Calculated properties

When the TiTaAl4(010) surface (#38) (5.9 Å slab) is calculated with SevenNet-l3i5 (machine-learned potential), the E_surf is 1.85 J m-2.

When the Fe3Ni2(001) surface (#71) (6.6 Å slab) is calculated with LDA (remark: doubtful: it includes the strain energy of another functional's geometry), the E_surf is 2.85 J m-2.

When the (010) surface of TiSi (Cmmm) (12.7 Å film) is calculated with PBE, the E_surf is 1.12 J m-2.

We ran PBEsol on the LiCrPBr(11-20) surface (#156) (3.5 Å slab) and found that its E_surf is 0.56 J m-2.

When the WTiC2(11-20) surface (#187) (7.2 Å slab) is calculated with RPBE (remark: doubtful: it includes the strain energy of another functional's geometry), the E_surf is 2.00 J m-2.

We ran PET-OMat-S (machine-learned potential) on the CoNiGe2Si2(11-20) surface (#160) (5.8 Å slab) and found that its E_surf is 1.18 J m-2.

When the Cu3Ni(111) surface (#221) (4.1 Å slab) is calculated with MACE-MPA-0 (machine-learned potential), the E_surf is 1.40 J m-2.

We ran RPBE on the IrNiSi2(110) surface (#25) (4.5 Å slab) (remark: doubtful: it includes the strain energy of another functional's geometry) and found that its E_surf is 1.11 J m-2.